First-principles data

- Cs2PdTeO6 (space group P-3m1): SevenNet-0 (machine-learned potential) B0 27 GPa